Computed values

Formula & Case & Theory & Remark & Bonded Hf–O distance [angstrom] & min. Hf-N bond distance [angstrom] & Hf-N bond length (max) [angstrom] & Minimum adsorbate–substrate bond length d(Hf–O) [angstrom] & Longest Hf–O(surf) bond length [angstrom] & Vertical distance above the highest heavy atom of the adsorbate-free surface [angstrom] \\
\hline
(101) surface of α-cristobalite SiO$_2$ with a single-silanol density of 4.9 nm⁻² & Hf atom (in C8H21HfN2O; bonded to O and 2 N, and to 2 O of the surface) of the adsorbed product of the step O-Hf(NEt2)3* + H2O → O-Hf(NEt2)2(OH)* + HNEt2 (earlier: Hf(NEt2)4 binds at O-H and loses NEt2 as HNEt2), at a coverage of 0.61/nm² & r²SCAN+rVV10 & the product may have lower forms & 2.01 & 2.01 & 2.04 & 1.98 & 2.54 & 1.4 \\